Computed values

[HLE17] Mg1 O2 Sn1 (I4mm, #107), biaxially strained by +1% in the (100) plane: calculated Eg = 2.78 eV
[PBEsol] In2 O3 (R-3, #148), +0.75% shear deformation between [11-20] and [1-100]: calculated Eg = 1.16 eV [measured: unstrained In2 O3 (Ia-3): band gap 2.7 eV]
[HISS+SOC] W2O2I3Br5 (P1): calculated Eg = 0.93 eV
[r2SCAN] Co2 Ga1 Li1 Se4 (I-42m, #121): calculated Eg = 1.43 eV
[OFR2] C1 Rh1 V2 (P6_3/mmc, #194): calculated Eg = 0.00 eV
[r2SCAN] ordered In0.75Ga0.25Bi (I-42m, #121): calculated Eg = 0.00 eV
[WC] Mg3N2 (P63/mmc): calculated Eg = 1.40 eV [measured: Mg3N2 (anti-bixbyite, Ia-3): band gap 2.8 eV]
[HSE06] Al4 Cd1 Sb4 Se1 (R3m, #160): calculated Eg = 1.52 eV
[HSE06] rock-salt MgSe (Fm-3m): calculated Eg = 2.66 eV [measured: MgSe (zincblende, F-43m): band gap 4.0 eV]
[evGW@r²SCAN] La2 Ni1 O6 Zn1 (R-3, #148): calculated Eg = 2.98 eV
[r²SCAN0] Ge1 Si2 (Imma, #74), uniaxial ε_[010] = +1%, ε⊥ = 0: calculated Eg = 1.78 eV
[HSE06] F1 H4 K5 (C2/m, #12): calculated Eg = 4.88 eV